Calculated properties

| Compound | Symmetry | System | Method | Remark | Ionization potential [eV] | lab value |
|---|---|---|---|---|---|---|
| LiBa₂GaS₄(104̄) surface | P2₁/m, No. 11 | outermost layer a half-occupied layer of LiBa₂GaS₄, subsurface LiBa₂GaS₄, from the bulk band edges | HSE | - | 4.94 | - |
| CdCl2-type nickel(II) iodide(0001) surface | - | outermost layer I, subsurface Ni, from the bulk band edges | HSE | - | 6.36 | - |
| Sr₂Sn(101) surface | Pnma, No. 62 | outermost layer Sr, subsurface Sn, from the bulk band edges | HSE | - | 3.07 | - |
| PtAsP(100) surface | P2₁3, No. 198 | outermost layer AsP, subsurface Pt, from the bulk band edges | r²SCAN | - | 5.57 | - |
| KAlH₄P₄O₁₄(1̄22) surface | P1̄, No. 2 | outermost layer H (out of HPO), subsurface HO₂ (out of HPO₆), HPO, PO₄ (out of HPO₆), KAl, HPO₆, PO (out of HPO) and HPO, from the bulk band edges | HSE | - | 8.00 | - |
| monoclinic HfO2 | P21/c | (11-1) surface, ending in O over O and O, from the bulk band edges | HSE | - | 7.92 | - |
| Ba₂InIrO₆(001) surface | C2/m, No. 12 | outermost layer a half-occupied layer of In, subsurface O, from the bulk band edges | HSE | - | 4.95 | - |
| Mg₆NiO₈(100) surface | Fm3̄m, No. 225 | outermost layer O, subsurface Mg₄O₂, from the bulk band edges | HSE | - | 6.58 | - |
| paraelectric hexagonal YMO(101̄0) surface | - | outermost layer MnO₂, subsurface Y₂O₂, from the bulk band edges | r²SCAN+U | - | 5.06 | - |
| MgTiN₂(101̄10) surface | R3̄m, No. 166 | outermost layer N, subsurface MgTi, from the bulk band edges | HSE | - | 4.67 | - |
| Ti₂Pt₂GaBi(001) surface | I4̄2d, No. 122 | outermost layer a half-occupied layer of Pt, subsurface Ti, from the bulk band edges | r²SCAN | - | 4.60 | - |
| AlH₂P₃O₁₀·2H₂O(100) surface | P2/c, No. 13 | outermost layer H, subsurface H and 2 O, from the bulk band edges | HSE | - | 9.18 | - |
| C₂₂H₁₈CuLu₂N₂O₁₈(012̄) surface | P1̄, No. 2 | outermost layer 2 H, subsurface H (out of HO), a half-occupied layer of C, O (out of HO), O and C₃H, from the bulk band edges | HSE | - | 6.85 | - |
| Cs2IrCl6 | Fm-3m | (110) surface, ending in 2 Cl over Cs2IrCl2, from the bulk band edges | r²SCAN+rVV10 | - | 6.24 | - |
| Ca₄As₂S(100) surface | I4̄2d, No. 122 | outermost layer a half-occupied layer of Ca, subsurface 2 S, from the bulk band edges | HSE | - | 3.69 | - |
| CuAlTeS | Cc | (11-1) surface, ending in Cu over S and Cu, from the bulk band edges | r²SCAN | - | 5.16 | - |
| Ba₃Sb₄O(001) surface | P2₁/c, No. 14 | outermost layer Ba, subsurface Ba and Sb, from the bulk band edges | HSE | - | 2.71 | - |
| PbGaO(BO₃) | Pnma, No. 62 | (001) face, outermost layer O, subsurface Pb, B, 2 O, O and 2 Ga, from the bulk band edges | r²SCAN | - | 7.63 | - |
| Sr₂PbO₄ (strontium orthoplumbate) | Pbam, No. 55 | (010) face, outermost layer O, subsurface Pb, from the bulk band edges | r²SCAN | - | 6.66 | - |
| InTaF₆(100) surface | Fm3̄m, No. 225 | outermost layer F, subsurface InTaF₄, from the bulk band edges | r²SCAN | - | 7.28 | - |
| BiSe₂ (bismuth diselenide) | C2/m, No. 12 | (312̄) face, outermost layer Se, subsurface Se, Se and Bi, from the bulk band edges | HSE | - | 5.32 | - |
| ErMoB₄(010) surface | Pbam, No. 55 | outermost layer B, subsurface B and Er, from the bulk band edges | r²SCAN | 4f levels left out | 4.57 | - |
| Gd5Ru2O12 | C2/m | (100) surface, ending in 2 Gd over 2 O, from the bulk band edges | r²SCAN | - | 3.38 | - |
| CaO₂ (calcium peroxide) | Pna2₁, No. 33 | (100) face, outermost layer O, subsurface Ca, from the bulk band edges | r²SCAN | - | 5.06 | - |
| tetragonal lanthanum vanadate(100) surface | - | outermost layer O, subsurface LaVO₂, from the bulk band edges | HSE | - | 8.32 | - |
| beta′-molybdenum(VI) oxide(001) surface | P2₁/c, No. 14 | outermost layer a half-occupied layer of O, subsurface Mo₂O₃, O, O, Mo₂O₃ and 4 O, from the bulk band edges | r²SCAN | - | 8.18 | MoO3 (Pnma): ionisation energy 9.5 eV |
| Ca3Ir(CN)3 | P63/m | (11-20) surface, ending in N (out of CN) over Ca (out of CaC), N, C (out of CaC), Ca, C (out of CN) and CaN, from the bulk band edges | HSE | - | 3.49 | - |
| half-Heusler DyPtSb(110) surface | - | outermost layer DyPtSb, subsurface DyPtSb, from the bulk band edges | HSE | 4f levels left out | 3.79 | - |
| C₈HN₄O₂Rb(100) surface | P2₁/c, No. 14 | outermost layer a half-occupied layer of OH, subsurface a half-occupied layer of RbCN₂, a half-occupied layer of CN, a half-occupied layer of C, a half-occupied layer of CO, a half-occupied layer of CN, a half-occupied layer of C, a half-occupied layer of C, a half-occupied layer of CN, a half-occupied layer of CO, a half-occupied layer of C, a half-occupied layer of CN, a half-occupied layer of RbCN₂, a half-occupied layer of OH and OH, from the bulk band edges | HSE | - | 5.86 | - |
| MgZnSe₂(122) surface | Pmn2₁, No. 31 | outermost layer MgZnSe₂, subsurface MgZnSe₂, from the bulk band edges | HSE | - | 6.47 | - |
| LiLa₂HO₃(001) surface | Immm, No. 71 | outermost layer O, subsurface La, from the bulk band edges | HSE | - | 4.75 | - |
| Mg₂OSe(001) surface | Pmmn, No. 59 | outermost layer MgSe, subsurface O, from the bulk band edges | HSE | - | 5.84 | - |